Computed values

With DFT (r2SCAN), we obtain for an O vacancy with added 2 H near the interface of SiO2 on the polar faces of 4H-SiC (d = 0.7 Å into a-SiO₂ from interface 2, 4H-SiC(0001̄) C face / a-SiO₂) (remark: one site in one model; not checked against measurements) a passivation reaction energy (negative if exothermic) exchanging atoms with H2 molecules (Fermi level at mid-gap of 4H-SiC) of -1.98 eV.